First-principles data

Formula	Case	Method	Mean bond length around Be [Å]
polar orthorhombic (Pca21) Hf0.5Zr0.5O2 with Be on 3.12% of the cation sites and compensating vacancies on 1.56% of the O sites	(001) film at -2% biaxial strain, one quasi-random Zr16Hf15BeO63 cell	r2SCAN+rVV10	1.563